Formula, Symmetry, Case, Functional, Remark, Surface energy σ [J/m^2]
MgV2O6, C2/c, "(001) surface, 10.8 Å film", HSE06, -, 0.76
(001)-oriented CoSe2 surface, C2/m, 8.0 Å thick film, GGA-PBEsol, -, 0.94
(010)-oriented Cu5Sc6Zn surface, Cmmm, 6.8 Å thick film, r2SCAN+D3(BJ), doubtful: it includes the strain energy of another functional's geometry, 1.72
Tl5Cl3Br2, C2/m, "(010) surface, 8.8 Å film", r2SCAN+SOC, doubtful: it includes the strain energy of another functional's geometry, 0.15
(110)-oriented AgCa4CuN2 surface, Amm2, 7.1 Å thick film, GGA-PBEsol, -, 1.15
(110)-oriented HfSi4Ti3 surface, Pmc2_1, 8.3 Å thick film, optB88-vdW, doubtful: it includes the strain energy of another functional's geometry, 2.36
(001)-oriented GeO6Si2 surface, C2/c, 9.0 Å thick film, HISS, doubtful: it includes the strain energy of another functional's geometry, 2.10
(11-20)-oriented Cd2Hg3S2Te3 surface, R3m, 8.8 Å thick film, SevenNet-0 (machine-learned potential), -, 0.08